compound & case & method & remark & O 1s BE shift (initial state only) vs. mean O BE of the defect-free film [eV] & initial-state O 1s core-level binding energy shift relative to the same atom in the defect-free structure [eV] \\
\hline
amorphous InGaZnO$_4$ cooled from the melt at 270 K/ps & O atom (bonded to 1 In and 2 Ga; 2.63 Å from the defect) at an O vacancy holding one H (charge +1; as H on metal; the missing O was bonded to 2 In and 1 Zn; nearest metals Zn at 1.9 Å, In at 2.1 Å, In at 2.3 Å, Ga at 3.2 Å and Ga at 3.3 Å) & r²SCAN & not checked against measurements; a learned potential made the glass; without the cell's charged background, about 0.2 eV higher per unit of positive charge; with the core hole its sign may differ & 0.25 & 0.28 \\